Calculated properties

At the r2SCAN+D3(BJ) level, a 2D sheet of TaSn3S4Se4 (Pm) (3-layer slab) shows a work function of 5.54 eV.
According to DFT-r2SCAN, the (100) surface of RhPt8Pd2 (C2/m) (13.6 Å thin film) has a work function of 5.00 eV.
At the HISS+SOC level, the (110) surface of NbVMo2 (Fm-3m) (8.8 Å film) shows a work function of 4.65 eV.
According to v2-sregTM, the (100) surface of Pd3S (Cmcm) (11.0 Å thin film) has a work function of 4.23 eV.
At the optB88-vdW level, the (10-11) surface of Mo2Ru5 (R-3m) (9.3 Å thin film) shows a work function of 4.57 eV.
According to DFT-r2SCAN, the (11-20) surface of CaMgAu2 (R-3m) (9.3 Å thin film) has a work function of 3.66 eV.
At the vdW-DF3-opt2 level, a thin (0001)-oriented layer of V2Ru (roughly 13 Å in thickness, corresponding to a {111} face of the cubic parent) shows a work function of 4.21 eV.
At the DFT-r2SCAN level, a (110) film of YMnAu4 (about 8 Å thick, with Cu for the outermost Au) shows a work function of 3.80 eV.
At the r2SCAN+D3(BJ)-ATM+SOC level, the (110) surface of Pt4Au5 (I4/mmm) (18.1 Å film) shows a work function of 5.62 eV.
At the DFT-PBEsol level, the (100) surface of Ag5Al4 (I4/mmm) (8.7 Å film) shows a work function of 4.32 eV.
At the MS1 level, a (100) film of NbNiAs (about 9 Å thick, with Ge for the outermost As) shows a work function of 4.73 eV.
At the GAM level, the (10-10) surface of BaTaSe3 (P63/mmc) (12.3 Å film) shows a work function of 3.08 eV.
According to DFT-r2SCAN, the (110) surface of Ti3MoSi4 (Cmc21) (11.7 Å thin film) has a work function of 4.62 eV.
At the rVV10 level, a 2D sheet of Hf2S3Te (C2/m) (2-layer slab) shows a work function of 5.06 eV.
At the BLYP level, the (001) surface of Ba2Cu4Zn5 (C2/m) (12.4 Å thin film) shows a work function of 1.92 eV.
According to DFT-r2SCAN, the (001) surface of NbSn (Cmcm) (17.7 Å film) has a work function of 3.78 eV.